Calculated properties

* Lu [P63/mmc], (0001) face, 10.9 Å thick film: DFT-PBE mean distance to the nearest neighbour 3.369 Å, distance between the film's outermost nuclei 8.142 Å, shortest distance between two atoms 3.369 Å
* GaAs [I-4m2], neutral As interstitial, under -2% of biaxial strain in the (001) plane, 32-atom cell, As-rich: PET-OMat-S (machine-learned potential) defect formation energy 3.25 eV
* intermetallic AgCuAl [R3m], (11-20) face, 7.2 Å thick film: DFT-PBE work function 4.39 eV
* aluminum indium antimonide (Al3InSb4) [Pm-3m]: DFT-PBEsol (remark: doubtful: the cell and its end members may not have kept one structure) energy of mixing from InSb and AlSb in the Fm-3m structure 25.02 meV/atom